formula  case  theory  remark  result
hydroxylated α-cristobalite SiO2(101) with 4.9 single silanols per nm²  reaction O-MoCl4* + H2O + H2O → O-MoCl3(OH)* + HCl + H2O (co-reactant's ligand exchange; following O-H* + MoCl5 → O-MoCl4* + HCl; the grafted Mo is bonded to one O of the surface), surface cell area 1.63 nm²  r2SCAN+rVV10  not checked against measurements  pre-reaction co-adsorption energy of both molecules, negative for binding -1.52 eV; E_rxn (separated products vs. separated reactants) 0.09 eV; reaction energy from separated reactants to adsorbed products, before desorption -0.87 eV; desorption energy E_des of both volatile products 0.96 eV
Si(110) with a single hydrogen atom chemisorbed on each first-layer silicon atom  etch step (*Si)(*SiH)2SiH + HF(g) + HF(g) → (*Si)(*SiH)2SiF + HF(g) + H2(g) (HF replacing H, with a second HF as the proton's relay), 1.25 nm² supercell  RPBE//r2SCAN+rVV10  not checked against measurements  E_coads (both molecules before reaction, negative when bound) -0.15 eV; energy of reaction for infinitely separated reactants and products -0.85 eV; reaction energy from separated reactants to adsorbed products -0.93 eV; combined desorption energy of the two volatile products 0.08 eV